At the transition-state theory on optB88-vdW//r²SCAN+rVV10 level, the reaction MoO2Cl2 → MoO2Cl* + Cl* (with one of the surface's O pulled off it and onto the Mo in the product's settled form) on amorphous HfO2 with a surface F density of 6.7 nm⁻² (1.19 nm² cell, gas at 10 Pa) (remark: r2SCAN+rVV10 missed its lab check on sticking probabilities; one patch of a glass that a learned potential made; the slab has a lower form) shows a log kb (base 10, backward reaction, s⁻¹) at 250 °C of 2.3. According to transition-state theory on rev-vdW-DF2//r²SCAN+rVV10, the reaction C3H4F3S* → C3H4F3* + S* at a full inhibitor layer of CF3C2H4SH (bound by CF3C2H4SH → C3H4SF3* + ½ H2; 5.9 per nm²) on Mo(110) (clean surface) (1.54 nm² cell) (remark: r2SCAN+rVV10 missed its lab check on layers' densities and losses; the products may lie far above their lowest places; the top and products are at different molecules of the layer; with estimated vibrations) has a log kb (base 10, backward reaction, s⁻¹) at 250 °C of 4.9. At the transition-state theory on rev-vdW-DF2//r²SCAN+rVV10 level, the reaction C6H5* + H2O → C6H6 + OH* at a full inhibitor layer of C6H6 (bound by C6H6 → C6H5* + ½ H2; 2.7 per nm²) on bare W(110) (1.48 nm² cell, gas at 10 Pa) (remark: r2SCAN+rVV10 missed its lab check on layers' densities and losses) shows a log kb (base 10, backward reaction, s⁻¹) at 250 °C of 8.6, an Arrhenius activation energy for product desorption into the gas phase at 250 °C of 1.12 eV, a decadic logarithm of the rate constant for release of the gaseous product from the surface in s⁻¹ at 250 °C of 7.0 and a log10 of the fraction of impinging molecules that react at 250 °C of -3.8. According to transition-state theory on r²SCAN+rVV10, the reaction Ru(PhEt)(Et-chd) → Ru(PhEt)* + Et-chd (Ru(PhEt)(Et-chd) = (1-ethyl-1,4-cyclohexadiene)(ethylbenzene)ruthenium) on amorphous InGaZnO4 with 6.9 OH per nm² (1.16 nm² cell, gas at 10 Pa) (remark: this method missed its lab check on sticking probabilities; a lower path may exist; one patch of a glass that a learned potential made; the saddle may be that of another motion; the slab has a lower form; with estimated vibrations) has a log kb (base 10, backward reaction, s⁻¹) at 250 °C of 5.9 and a log10 of the fraction of impinging molecules that react at 250 °C of -9.6. According to transition-state theory on optB88-vdW//r²SCAN+rVV10, the reaction HfCp(OMe)3 → Hf(C5H5)(OMe)2* + OMe* (HfCp(OMe)3 = (cyclopentadienyl)trimethoxohafnium) at a full inhibitor layer of butanethiol (bound by BuSH → C4H9S* + ½ H2; 6.1 per nm²), less one molecule per cell, on Cu(111) (clean surface) (1.48 nm² cell, gas at 10 Pa) (remark: not checked against measurements; a product has no bond to the surface, and might desorb; includes a rearrangement of the surface; the inhibitors move aside, over an unknown barrier; with estimated vibrations) has a log kb (base 10, backward reaction, s⁻¹) at 250 °C of 1.7. According to transition-state theory on r²SCAN+rVV10, the reaction Ru(C5H5)(CO)2* + H2 → RuH(C5H5)(CO)2* + H* (with that H on an atom that held the fragment) on amorphous TiO2, 4.1 OH per nm², after the RuCpEt(CO)2 reaction O-H* + RuCpEt(CO)2 → O-Ru(C5H5)(CO)2* + C2H6 (1.46 nm² cell, gas at 10 Pa) (remark: not checked against measurements; a product has no bond to the surface, and might desorb; one patch of a glass that a learned potential made; other bonds change too) has a log kb (base 10, backward reaction, s⁻¹) at 250 °C of -3.4. At the transition-state theory on rev-vdW-DF2//r²SCAN+rVV10 level, the reaction [C2H5S]* + Ru(tmm)(CO)3 → [C2H5S]Ru(tmm)(CO)2* + CO (Ru(tmm)(CO)3 = tricarbonyl(trimethylenemethane)ruthenium) at a full inhibitor layer of diethyl sulfide (bound by Et2S → C2H5S* + C2H5*; 2.2 per nm²) on bare TiN(100) (1.78 nm² cell, gas at 10 Pa) (remark: not checked against measurements; a higher saddle may lie on the way; an unconfirmed saddle; other bonds change too; with estimated vibrations) shows a log kb (base 10, backward reaction, s⁻¹) at 250 °C of 2.7. According to transition-state theory on r²SCAN+rVV10, the reaction Hf(NEtMe)4 → Hf(NEtMe)3* + NEtMe* (Hf(NEtMe)4 = tetrakis(ethylmethylamido)hafnium) on amorphous Al2O3 with a surface F density of 7.2 nm⁻² (2.22 nm² cell, gas at 10 Pa) (remark: this method missed its lab check on sticking probabilities; one patch of a glass that a learned potential made; the slab has a lower form) has a log kb (base 10, backward reaction, s⁻¹) at 250 °C of -6.9 and a log10 of the fraction of impinging molecules that react at 250 °C of 0.0. At the transition-state theory on rev-vdW-DF2//r²SCAN+rVV10 level, the reaction Ta(NMe2)5 → Ta(NMe2)4* + NMe2* (Ta(NMe2)5 = pentakis(dimethylamido)tantalum) at a full inhibitor layer of aniline (bound by aniline → C6H6N* + ½ H2; 3.9 per nm²), less one molecule per cell, on bare cubic TaN(100), distorted (1.54 nm² cell, gas at 10 Pa) (remark: not checked against measurements; a product has no bond to the surface, and might desorb; from a constrained structure, not a true saddle; its electronic state is in doubt; the ideal slab's distortion is peculiar to this cell; with estimated vibrations) shows a log kb (base 10, backward reaction, s⁻¹) at 250 °C of -3.4. At the transition-state theory on optB88-vdW//r²SCAN+rVV10 level, the reaction Hf(MeCp)2Me(OMe) → C14H19HfO* + H* (by C-H scission; Hf(MeCp)2Me(OMe) = methoxo(methyl)bis(methylcyclopentadienyl)hafnium) on Ru(0001) (clean surface) (1.01 nm² cell, gas at 10 Pa) (remark: r2SCAN+rVV10 missed its lab check on sticking probabilities; crowded by its periodic images; other bonds change too) shows a log kb (base 10, backward reaction, s⁻¹) at 250 °C of 4.9 and a log10 of the fraction of impinging molecules that react at 250 °C of 0.0. At the transition-state theory on HSE06-D3(BJ)//r²SCAN+rVV10 level, the reaction Si-H* + Ru(EtCp)2 → Si-Ru(EtCp)* + EtCpH (Ru(EtCp)2 = bis(ethylcyclopentadienyl)ruthenium) at a full inhibitor layer of butanethiol (bound by BuSH + NH2* → C4H9S* + NH3; 3.4 per nm²), less one molecule per cell, on Si(100)-(2×1), with one NH2 and one H on each dimer, and every NH2 on the same side of the row (1.18 nm² cell, gas at 10 Pa) (remark: not checked against measurements; a spectator ligand has slipped on or left its metal; an unconfirmed saddle; with estimated vibrations) shows a log kb (base 10, backward reaction, s⁻¹) at 250 °C of 0.9 and a log10 of the fraction of impinging molecules that react at 250 °C of -21.8. According to transition-state theory on ωB97M-V//r²SCAN+rVV10, the reaction O-H* + SiHCl3 → O-SiHCl2* + HCl on OH-terminated amorphous SiO2 (4.1 OH nm⁻²) (1.45 nm² cell, gas at 10 Pa) (remark: r2SCAN+rVV10 missed its lab check on sticking probabilities; a lower path may exist; one patch of a glass that a learned potential made; the reference surface relaxed to a lower form; the slab has a lower form) has a log kb (base 10, backward reaction, s⁻¹) at 250 °C of 1.9. At the transition-state theory on rev-vdW-DF2//r²SCAN+rVV10 level, the reaction C2H3O2* + H2 → AcOH + H* at a full inhibitor layer of acetic acid (bound by AcOH → C2H3O2* + ½ H2; 6.8 per nm²) on Co(0001) (clean surface) (1.47 nm² cell, gas at 10 Pa) (remark: r2SCAN+rVV10 missed its lab check on layers' densities and losses) shows a log kb (base 10, backward reaction, s⁻¹) at 250 °C of 9.8 and a log10 of the fraction of impinging molecules that react at 250 °C of -5.0. At the transition-state theory on ωB97M-V//r²SCAN+rVV10 level, the reaction O-H* + HfCl4 → O-HfCl3* + HCl on (3 OH + 1 H2O) per 4 top Ga atoms on GaN(0001) (1.05 nm² cell, gas at 10 Pa) (remark: r2SCAN+rVV10 missed its lab check on sticking probabilities; a lower path may exist; other bonds change too; the polar slab has an unscreened field; the slab has a lower form) shows a log kb (base 10, backward reaction, s⁻¹) at 250 °C of 8.2 and a log10 of the fraction of impinging molecules that react at 250 °C of 0.0. At the transition-state theory on rev-vdW-DF2//r²SCAN+rVV10 level, the reaction CoCp2 → C10H9Co* + H* (by C-H scission, and then H2O leaves to the gas, taking the surface's OH with it; CoCp2 = bis(cyclopentadienyl)cobalt) on disordered RuO2 on Ru(0001) with an OH density of 3.8 nm⁻² (ruthenium native-oxide model) (1.57 nm² cell, gas at 10 Pa) (remark: this method missed its lab check on sticking probabilities; its electronic state is in doubt; one patch of a glass that a learned potential made) shows a log kb (base 10, backward reaction, s⁻¹) at 250 °C of 10.4 and a log10 of the fraction of impinging molecules that react at 250 °C of -0.1. According to transition-state theory on HSE06-D3(BJ)//r²SCAN+rVV10, the reaction Ru(dmbd)(CO)2* + H2 → Ru(dmbd)(CO)2(H2) (which leaves the surface) on wurtzite CoO(0001) with 5.7 bridging OH per nm² (a model of cobalt's native oxide), carrying the product of Ru(dmbd)(CO)3 → Ru(dmbd)(CO)2* + CO (1.40 nm² cell, gas at 10 Pa) (remark: not checked against measurements; other bonds change too) has a log kb (base 10, backward reaction, s⁻¹) at 250 °C of 2.1, an Arrhenius activation energy for product desorption into the gas phase at 250 °C of 1.20 eV and a decadic logarithm of the rate constant for release of the gaseous product from the surface in s⁻¹ at 250 °C of 6.6. At the transition-state theory on r²SCAN+rVV10 level, the reaction Ru(tmm)(CO)3 → Ru(tmm)(CO)2* + CO (Ru(tmm)(CO)3 = tricarbonyl(trimethylenemethane)ruthenium) at a full inhibitor layer of aniline (bound by aniline + OH* → C6H6N* + H2O; 2.7 per nm²), less one molecule per cell, on Mo native oxide, modeled as a-MoO3 with 4.1 OH/nm² (1.46 nm² cell, gas at 10 Pa) (remark: not checked against measurements; a structure isn't fully relaxed; from a constrained structure, not a true saddle; one patch of a glass that a learned potential made; with estimated vibrations) shows a log kb (base 10, backward reaction, s⁻¹) at 250 °C of 5.8. At the transition-state theory on rev-vdW-DF2//r²SCAN+rVV10 level, the reaction HfCl4 → HfCl3* + Cl* on bare tetragonal W2N(001), of the β-Mo2N type (1.46 nm² cell, gas at 10 Pa) (remark: this method missed its lab check on sticking probabilities; a structure isn't fully relaxed; its electronic state is in doubt; the slab has a lower form) shows a log kb (base 10, backward reaction, s⁻¹) at 250 °C of 11.4. At the transition-state theory on rev-vdW-DF2//r²SCAN+rVV10 level, the reaction Ru(cymene)(chd) → C16H21Ru* + H* (by C-H scission, and then H2O leaves to the gas, taking the surface's OH with it; Ru(cymene)(chd) = (1,3-cyclohexadiene)(p-cymene)ruthenium) on Cu2O(100) with 5.6 bridging OH per nm² (a model of copper's native oxide) (1.43 nm² cell, gas at 10 Pa) (remark: this method missed its lab check on sticking probabilities; a lower path may exist) shows a log kb (base 10, backward reaction, s⁻¹) at 250 °C of 12.2 and a log10 of the fraction of impinging molecules that react at 250 °C of -10.3. According to transition-state theory on ωB97M-V//r²SCAN+rVV10, the reaction MoO2Br* + H2 → MoHO2* + HBr on amorphous Ta2O5 with 4.7 OH per nm², carrying the product of O-H* + MoO2Br2 → O-MoO2Br* + HBr (1.27 nm² cell, gas at 10 Pa) (remark: not checked against measurements; one patch of a glass that a learned potential made; the precursor's own reaction is doubtful; the slab has a lower form) has a log kb (base 10, backward reaction, s⁻¹) at 250 °C of 6.7, an Arrhenius activation energy for product desorption into the gas phase at 250 °C of 0.22 eV, a decadic logarithm of the rate constant for release of the gaseous product from the surface in s⁻¹ at 250 °C of 12.7 and a log10 of the fraction of impinging molecules that react at 250 °C of -18.2. According to transition-state theory on optB88-vdW//r²SCAN+rVV10, the reaction MoF6 → MoF5* + F* on clean (110) surface of NiAl (0.92 nm² cell, gas at 10 Pa) (remark: r2SCAN+rVV10 missed its lab check on sticking probabilities; a higher saddle may lie on the way; a lower path may exist; other bonds change too) has a log kb (base 10, backward reaction, s⁻¹) at 250 °C of 7.4 and a log10 of the fraction of impinging molecules that react at 250 °C of 0.0. According to transition-state theory on optB88-vdW//r²SCAN+rVV10, the reaction Hf(NMe2)4 → C8H23HfN4* + H* (by C-H scission; Hf(NMe2)4 = tetrakis(dimethylamido)hafnium) at a full inhibitor layer of butanethiol (bound by BuSH → C4H9S* + H*; 3.6 per nm²), less one molecule per cell, on bare CoSi2(111), ending in a Si-Co-Si trilayer (1.10 nm² cell, gas at 10 Pa) (remark: not checked against measurements; other bonds change too; with estimated vibrations) has a log kb (base 10, backward reaction, s⁻¹) at 250 °C of 6.7. At the transition-state theory on r²SCAN+rVV10 level, the reaction C4H9S* → C4H9* + S* at a full inhibitor layer of butanethiol (bound by BuSH → C4H9S* + ½ H2; 5.4 per nm²) on Pt(111) (clean surface) (1.67 nm² cell) (remark: this method missed its lab check on layers' densities and losses; the products may lie far above their lowest places; the reference surface relaxed to a lower form; with estimated vibrations) shows a log kb (base 10, backward reaction, s⁻¹) at 250 °C of 6.2. According to transition-state theory on r²SCAN+rVV10, the reaction Ru(EtCp)2 → Ru(EtCp)* + EtCp* (Ru(EtCp)2 = bis(ethylcyclopentadienyl)ruthenium) at a full inhibitor layer of aniline (bound by aniline → aniline*; 1.3 per nm²), less one molecule per cell, on Ir(111) (clean surface) (1.59 nm² cell, gas at 10 Pa) (remark: not checked against measurements; from a constrained structure, not a true saddle; with estimated vibrations) has a log kb (base 10, backward reaction, s⁻¹) at 250 °C of 4.0 and a log10 of the fraction of impinging molecules that react at 250 °C of 0.0.